DFT results

[r2SCAN+SOC] Ru3Rh(100) surface (Imm2), 6.7 Å thick layer: computed VBM–CBM gap = 0.0 eV
[HISS] M'-type GdTaO4(010) surface, 5.5 Å thick layer (remark: doubtful: the k-points may have missed a band edge, or a crossing of bands): computed VBM–CBM gap = 6.9 eV